Simulation summary

crystal  symmetry  case  theory  remark  result
SnZn2SeTe2  P3m1  -  r2SCAN+rVV10  -  density of states within about 0.2 eV of the Fermi level 0.136 states/eV per atom
ordered Co2Hf0.5Zr0.5Si2  C2/m  -  WC  -  density of states within about 0.2 eV of the Fermi level 0.539 states/eV per atom
PdNiSi  F-43m  -  DFT (PBEsol)  -  density of states within about 0.2 eV of the Fermi level 0.589 states/eV per atom; mean Fermi velocity 6.844 10⁵ m/s; elastic constant C11 192.5 GPa; elastic constant C12 164.4 GPa; elastic constant C44 -7.15 GPa
Pt2PAsSe6  Cm  on the lattice of Ni2PAsSe6  rev-vdW-DF2  -  density of states within about 0.2 eV of the Fermi level 0.515 states/eV per atom
rutile IrO2  -  -  SCAN  -  density of states within about 0.2 eV of the Fermi level 0.470 states/eV per atom
InAl2  I4/mmm  -  PBE+D3(BJ)  -  density of states within about 0.2 eV of the Fermi level 0.415 states/eV per atom; mean Fermi velocity 12.16 10⁵ m/s
TiVN2  R-3m  -  TPSS  -  density of states within about 0.2 eV of the Fermi level 0.546 states/eV per atom; mean Fermi velocity 4.665 10⁵ m/s
B2 MgTl  Pm-3m  -  AM05+SOC  -  density of states within about 0.2 eV of the Fermi level 0.373 states/eV per atom; mean Fermi velocity 12.22 10⁵ m/s
NaSb  P63/mmc  NiAs-type starting geometry  r2SCAN+D4  -  density of states within about 0.2 eV of the Fermi level 0.480 states/eV per atom
SbNbCl8  C2/m  -  DFT-LDA  -  density of states within about 0.2 eV of the Fermi level 0.267 states/eV per atom
PtSb  P63/mmc  initialized in the wurtzite phase  LAK  doubtful  density of states within about 0.2 eV of the Fermi level 0.621 states/eV per atom; mean Fermi velocity 7.221 10⁵ m/s
CuSnAl2S5  P3m1  on the lattice of CuGeAl2S5  rev-vdW-DF2  -  density of states within about 0.2 eV of the Fermi level 0.322 states/eV per atom
NaMoS3  Pm-3m  -  rSCAN  -  density of states within about 0.2 eV of the Fermi level 0.505 states/eV per atom
NbW  R-3m  -  DFT (PBE)  -  density of states within about 0.2 eV of the Fermi level 1.162 states/eV per atom; energy relative to the Cmmm structure 460.0 meV/atom
ordered Sr0.5Ca0.5Ni2As2  C2/m  uniaxial [100] strain of +3%  DFT (PBEsol)  -  density of states within about 0.2 eV of the Fermi level 0.562 states/eV per atom; energy relative to the unstrained cell 4.451 meV/atom; uniaxial stress, positive in tension 2.702 GPa
TiMoS4  P-6m2  -  rSCAN  doubtful  density of states within about 0.2 eV of the Fermi level 0.139 states/eV per atom
Sb2S2Te  I4/mmm  at 3 GPa  PBE+D3(BJ)  doubtful  density of states within about 0.2 eV of the Fermi level 0.113 states/eV per atom
MoVS3Se  P3m1  uniaxial [1-100] strain of -0.75%  PBE+D3(BJ)  -  density of states within about 0.2 eV of the Fermi level 0.239 states/eV per atom; spin polarisation near the Fermi level -27.60 %; largest spin moment on one atom 0.718 μB; energy relative to the unstrained cell 0.617 meV/atom; uniaxial stress, positive in tension -1.361 GPa
MnCrTi2  Fm-3m  -  r2SCAN+rVV10  -  density of states within about 0.2 eV of the Fermi level 1.605 states/eV per atom; mean Fermi velocity 3.322 10⁵ m/s
WRu3N4  P-3m1  at the lattice parameters of WMo3N4  DFT (PBEsol)  -  density of states within about 0.2 eV of the Fermi level 0.903 states/eV per atom
Ta  Fm-3m  -  DFT-LDA  -  density of states within about 0.2 eV of the Fermi level 1.257 states/eV per atom; mean Fermi velocity 5.528 10⁵ m/s
Al2Sn  I4/mmm  -  r2SCAN meta-GGA  doubtful  density of states within about 0.2 eV of the Fermi level 0.391 states/eV per atom; mean Fermi velocity 13.09 10⁵ m/s
SnOHCl  Pmm2  at the lattice parameters of TiOHCl  DFT (PBE)  -  density of states within about 0.2 eV of the Fermi level 0.050 states/eV per atom
PbSiGe2  R3m  -2% uniaxial strain along [1-100]  DFT (PBEsol)  -  density of states within about 0.2 eV of the Fermi level 0.153 states/eV per atom; mean Fermi velocity 6.204 10⁵ m/s; energy relative to the unstrained cell 2.483 meV/atom; uniaxial stress, positive in tension -1.432 GPa
CuNiSn  I4/mmm  -  WC+SOC  -  density of states within about 0.2 eV of the Fermi level 0.439 states/eV per atom
Mn2GaAl2Pb  P4mm  -  DFT (PBEsol)  -  density of states within about 0.2 eV of the Fermi level 0.395 states/eV per atom; spin polarisation near the Fermi level -17.44 %; largest spin moment on one atom 2.113 μB
RuNi2Al  Fm-3m  -  r2SCAN meta-GGA  -  density of states within about 0.2 eV of the Fermi level 0.903 states/eV per atom; mean Fermi velocity 3.086 10⁵ m/s; spin polarisation near the Fermi level -43.69 %; largest spin moment on one atom 1.345 μB
CuS  P42/mmc  +3% uniaxial strain along [110]  r2SCAN meta-GGA  -  density of states within about 0.2 eV of the Fermi level 0.387 states/eV per atom; mean Fermi velocity 6.277 10⁵ m/s; energy relative to the unstrained cell 0.070 meV/atom; uniaxial stress, positive in tension 0.062 GPa
HfTiMoS6  -  sheet  DFT (PBEsol)  -  density of states within about 0.2 eV of the Fermi level 0.570 states/eV per atom; spin polarisation near the Fermi level 11.37 %; largest spin moment on one atom 0.615 μB
Al2NI  P-6m2  at the lattice parameters of Ga2NI  r2SCAN+rVV10  -  density of states within about 0.2 eV of the Fermi level 0.171 states/eV per atom
Pd2AuIn  Fm-3m  -  SCAN  -  density of states within about 0.2 eV of the Fermi level 0.373 states/eV per atom; mean Fermi velocity 9.295 10⁵ m/s
Ti2VCu3  P3m1  at 6 GPa  rev-vdW-DF2  -  density of states within about 0.2 eV of the Fermi level 0.832 states/eV per atom